Calculated properties

Ba3MoO6 (space group P21/c), (010) surface by r2SCAN+U => surface energy σ 0.66 J/m^2
SiSeS (space group C2/m, no. 12), (001)-oriented surface by r2SCAN+rVV10 => surface energy σ 0.13 J/m^2
CaBiO3 (space group P21/c), (11-1) surface by r2SCAN+rVV10 => surface energy σ 1.01 J/m^2
antiperovskite Sc₃PbB, (310)-oriented surface by DFT (r2SCAN) => surface energy σ 1.65 J/m^2
Bi₃ScSe₆ (space group P2₁/m, no. 11), (102̄)-oriented surface by r2SCAN+rVV10 => surface energy σ 0.31 J/m^2
Mg₆SiO₈ (space group Fm3̄m, no. 225), (210)-oriented surface by DFT (r2SCAN) => surface energy σ 1.70 J/m^2
SrZnGa (space group P63/mmc), (10-13) surface by DFT (r2SCAN) => surface energy σ 0.79 J/m^2
Mg₂TeSe (space group R3m, no. 160), (112̄0)-oriented surface by r2SCAN+rVV10 => surface energy σ 0.49 J/m^2
Cd₂ZnSe₂S (space group Cmc2₁, no. 36), (100)-oriented surface by DFT (r2SCAN) => surface energy σ 0.36 J/m^2
double perovskite Sr₂TbRuO₆, (111)-oriented surface by DFT (r2SCAN) => surface energy σ 1.25 J/m^2
LaMn6Ge6 (space group Cmmm), (111) surface by DFT (r2SCAN) => surface energy σ 1.02 J/m^2
monoclinic ZrO₂, (111)-oriented surface by r2SCAN+rVV10 => surface energy σ 1.57 J/m^2 [expt.: ZrO2 (monoclinic, P21/c): mean surface energy 1.9 J/m² (surface enthalpy, derived from experimental data)]
ScFeGe (space group P6̄2m, no. 189), (303̄1)-oriented surface by DFT (r2SCAN) => surface energy σ 1.73 J/m^2
D0a TiCu₃, (010)-oriented surface by DFT (r2SCAN) => surface energy σ 2.08 J/m^2
MnAu₅ (space group Pmmn, no. 59), (011)-oriented surface by DFT (r2SCAN) => surface energy σ 1.11 J/m^2
hexagonal epsilon-NbN, (101̄0)-oriented surface by DFT (r2SCAN) => surface energy σ 1.40 J/m^2
Rb2WO4 (space group C2/m), (11-1) surface by r2SCAN+rVV10 => surface energy σ 0.35 J/m^2
Zn₂TeS (space group P4̄m2, no. 115), (110)-oriented surface by r2SCAN+rVV10 => surface energy σ 0.56 J/m^2
Nb₄ZnSi (space group P4/mcc, no. 124), (111)-oriented surface by DFT (r2SCAN) => surface energy σ 2.48 J/m^2
Rb2NdAs5O15 (space group Cc), (11-1) surface by DFT (r2SCAN) => surface energy σ 0.48 J/m^2
Sr₂NI (space group R3̄m, no. 166), (101̄4)-oriented surface by r2SCAN+rVV10 => surface energy σ 0.45 J/m^2
Y₄C₅ (space group Pbam, no. 55), (100)-oriented surface by r2SCAN+rVV10 => surface energy σ 1.58 J/m^2
Ba₅Bi₂O₂ (space group Ima2, no. 46), (110)-oriented surface by r2SCAN+rVV10 => surface energy σ 0.58 J/m^2
BiMg₂O₂(PO₄) (space group Cmcm, no. 63), (110)-oriented surface by DFT (r2SCAN) => surface energy σ 1.06 J/m^2
MnIrBr₆ (space group C2, no. 5), (001)-oriented surface by DFT (r2SCAN) => surface energy σ 0.03 J/m^2
Mn₃Rh₁₃ (space group Amm2, no. 38), (111)-oriented surface by DFT (r2SCAN) => surface energy σ 2.05 J/m^2
La₂NiRhO₆ (space group P2₁/c, no. 14), (011)-oriented surface by DFT (r2SCAN) => surface energy σ 1.33 J/m^2
Chevrel-phase Mo₃Se₄, (213̄1)-oriented surface by DFT (r2SCAN) => surface energy σ 0.41 J/m^2
CdSnGeAsP (space group P1, no. 1), (102)-oriented surface by DFT (r2SCAN) (remark: may be polar) => surface energy σ 0.72 J/m^2
Sr₂CaSn₂N₂ (space group P2₁/m, no. 11), (201̄)-oriented surface by DFT (r2SCAN) => surface energy σ 0.61 J/m^2
Ag₂HgSiSe₄ (space group I4̄2m, no. 121), (105)-oriented surface by r2SCAN+rVV10 => surface energy σ 0.45 J/m^2
Ca₂Ga₂S₅ (space group Pbca, no. 61), (101)-oriented surface by DFT (r2SCAN) => surface energy σ 0.59 J/m^2